| Crystal | Symmetry | Case | Method | Remark | Result |
|---|---|---|---|---|---|
| Zr2Cu | I4/mmm | - | r2SCAN meta-GGA | - | maximum phonon wavenumber 214 cm^-1; average phonon wavenumber 135 cm^-1; Debye temperature from the first moment of the phonon density of states 259 K; largest frequency gap in the phonon band structure 0 cm^-1; ZPVE 25.1 meV/atom; specific isochoric heat capacity c_v at T = 298 K 0.292 J/(g K) |
| orthorhombic PtOF2 | #29 | positive charge carriers (holes) | HSE06 with spin–orbit coupling | The holes are so heavy that they may hop rather than move in bands, which the calculation assumes | thermopower S with 1e+18 carriers/cm³ at 600 K 780 μV K⁻¹; thermopower S with 1e+19 carriers/cm³ at 600 K 582 μV K⁻¹; thermopower S with 1e+20 carriers/cm³ at 600 K 384 μV K⁻¹; thermopower S with 1e+21 carriers/cm³ at 600 K 187 μV K⁻¹ |
| monoclinic RhSi3P3 | #4 | n-type carriers | HSE06 with spin–orbit coupling | - | largest ratio of power factor to scattering time at 300 K 17 ×10¹⁰ W/(m K² s); largest ratio of power factor to scattering time at 600 K 38 ×10¹⁰ W/(m K² s); largest ratio of power factor to scattering time at 900 K 51 ×10¹⁰ W/(m K² s) |
| MoNi3 | Pmmn | at 600 K | r2SCAN meta-GGA | - | frequency at which the normalised accumulated lattice thermal conductivity reaches 50% 140 cm^-1; frequency at which the normalised accumulated lattice thermal conductivity reaches 90% 219 cm^-1 |
| monoclinic Ba2VSe4 | #11 | at 300 K | r2SCAN+rVV10 | - | frequency at 50% cumulative lattice thermal conductivity for 100 nm grains 38 cm^-1; frequency at 90% cumulative lattice thermal conductivity for 100 nm grains 188 cm^-1 |
| RhPSe | P213 | at 600 K | r2SCAN meta-GGA | - | cubic anharmonic force as a percentage of the harmonic force at classical thermal displacements 15; four-phonon scattering as a percentage of all scattering of heat-carrying phonons 4; coherence contribution to lattice thermal conductivity in percent 1 |
| orthorhombic La4N2S3 | #58 | n-type carriers | r2SCAN with spin–orbit coupling | - | thermopower S with 1e+18 carriers/cm³ at 600 K -606 μV K⁻¹; thermopower S with 1e+19 carriers/cm³ at 600 K -408 μV K⁻¹; thermopower S with 1e+20 carriers/cm³ at 600 K -218 μV K⁻¹; thermopower S with 1e+21 carriers/cm³ at 600 K -62 μV K⁻¹ |
| Na2Mg(SeO4)2·2H2O | P-1 | holes | HSE06 with spin–orbit coupling | The holes are so heavy that they may hop rather than move in bands, which the calculation assumes | thermopower S with 1e+18 carriers/cm³ at 600 K 830 μV K⁻¹; thermopower S with 1e+19 carriers/cm³ at 600 K 631 μV K⁻¹; thermopower S with 1e+20 carriers/cm³ at 600 K 433 μV K⁻¹; thermopower S with 1e+21 carriers/cm³ at 600 K 239 μV K⁻¹ |
| orthorhombic Ho2HfS5 | #62 | at 600 K | r2SCAN meta-GGA | - | frequency at 50% cumulative lattice thermal conductivity for 100 nm grains 49 cm^-1; frequency at 90% cumulative lattice thermal conductivity for 100 nm grains 126 cm^-1 |
| tetragonal Cu2MgGeSe4 | #121 | - | r2SCAN meta-GGA | - | maximum thickness-shear-mode (TSM) coupling coefficient k² 0.1 %; largest effective transverse piezoelectric coefficient of a clamped film 0.07 C/m²; largest piezoelectric energy harvesting (PEH) figure of merit 0 GPa |
| BaZnGeSe4 | Ama2 | - | r2SCAN and r2SCAN+rVV10 | - | ε_inf 5.66; ionic permittivity 3.49; refr. index 2.38; n_max − n_min 0.255; reflectivity below the band gap 0.166; high-frequency polarizability α_∞ 29.0 Å³ per formula unit |
| orthorhombic PbGaO(BO3) | #62 | at 600 K | r2SCAN meta-GGA | - | phonon thermal conductivity 1.8 W/m·K; κ_L (isotopically pure) 1.8 W/m·K; lattice thermal conductivity of a polycrystal with 100 nm grains 1.6 W/m·K; lattice thermal diffusivity α_L 0.61 mm²/s; isochoric heat capacity per unit volume 2.95 MJ/(m³ K); heat-capacity-weighted anharmonic phonon linewidth as a percentage of frequency 5.3 |
| ThPtSn | F-43m | - | r2SCAN with spin–orbit coupling | The undoped crystal's own electrons and holes change the coefficient by 10 μV/K or more up to 10¹⁸ per cm³ at 600 K and up to 10¹⁹ at 900 K, and the second set's often at heavier doping and lower temperature too. Those values hang on the gap, and on giving electrons and holes the same relaxation time. HSE06 gives these bands a gap of 0.95 eV | intrinsic Seebeck coefficient at 600 K with DOS scattering 39 μV K⁻¹; intrinsic Seebeck coefficient at 900 K with DOS scattering 75 μV K⁻¹ |
| monoclinic Ag2CdSiTeSe3 | #8 | - | r2SCAN+rVV10 | - | shortest Si–Se distance 2.28 Å; shortest Si–Te distance 2.52 Å; shortest Ag–Se distance 2.61 Å; shortest Cd–Se distance 2.68 Å |
| W7MoSe16 | P-6m2 | - | r2SCAN+rVV10 | - | maximum phonon wavenumber 334 cm^-1; average phonon wavenumber 192 cm^-1; Debye temperature from the first moment of the phonon density of states 368 K; largest frequency gap in the phonon band structure 19 cm^-1; ZPVE 35.7 meV/atom; specific isochoric heat capacity c_v at T = 298 K 0.209 J/(g K) |
| tetragonal GeTe2 | #122 | at 300 K | r2SCAN+rVV10 | - | cubic anharmonic force as a percentage of the harmonic force at classical thermal displacements 19; four-phonon scattering as a percentage of all scattering of heat-carrying phonons 13; coherence contribution to lattice thermal conductivity in percent 5 |
| Ba4P2O | Cmce | - | HSE06 with spin–orbit coupling | - | n_i at 900 K 6.7e+15 cm⁻³ |
| tetragonal Ag3Ni2F7 | #139 | - | r2SCAN+U and HSE06 | - | frequency of the strongest IR mode 510 cm^-1; intensity of the strongest infrared line 705 km/mol; total infrared absorption intensity 2390 km/mol; highest polar longitudinal optical phonon frequency 557 cm^-1 |
| rock-salt CaSe | Fm-3m | at 600 K | r2SCAN+rVV10 | - | median mean free path of heat-carrying phonons 17 nm; median group velocity of heat-carrying phonons 2.7 km s⁻¹; τ_median of heat-conducting phonons 6.8 ps |
| orthorhombic Sr4RhTaO8 | #65 | positive charge carriers (holes) | HSE06 with spin–orbit coupling | - | thermopower S with 1e+18 carriers/cm³ at 900 K 787 μV K⁻¹; thermopower S with 1e+19 carriers/cm³ at 900 K 589 μV K⁻¹; thermopower S with 1e+20 carriers/cm³ at 900 K 391 μV K⁻¹; thermopower S with 1e+21 carriers/cm³ at 900 K 193 μV K⁻¹ |
| marcasite-type RuP2 | Pnnm | - | r2SCAN meta-GGA | - | ε(0) 28.5 |
| orthorhombic Mg2CdTeSe2 | #36 | - | r2SCAN and r2SCAN+rVV10 | - | ε_inf 5.16; ionic permittivity 2.74; refr. index 2.27; n_max − n_min 0.028; reflectivity below the band gap 0.151; high-frequency polarizability α_∞ 24.0 Å³ per formula unit |
| Sr2GeSe2S2 | P21/m | - | r2SCAN+rVV10 and r2SCAN | - | frequency of the strongest IR mode 296 cm^-1; intensity of the strongest infrared line 276 km/mol; total infrared absorption intensity 1658 km/mol; highest polar longitudinal optical phonon frequency 416 cm^-1 |
| hexagonal Ba3Rh2ZrO9 | #194 | - | r2SCAN meta-GGA | - | phonon contribution to the Helmholtz free energy (T = 50 K) 55 meV/atom; phonon contribution to the Helmholtz free energy (T = 100 K) 53 meV/atom; phonon contribution to the Helmholtz free energy (T = 200 K) 41 meV/atom; phonon contribution to the Helmholtz free energy (T = 298 K) 21 meV/atom; phonon contribution to the Helmholtz free energy (T = 600 K) -79 meV/atom; phonon contribution to the Helmholtz free energy (T = 1000 K) -269 meV/atom |